Calculated properties

monoclinic CrV2S4 (C2/m), neutral vacancy on the vanadium sublattice, V-rich limit / r2SCAN meta-GGA (remark: ends as Cr on V's site beside a vacancy of Cr) / ΔM_tot: 2.6 Bohr magnetons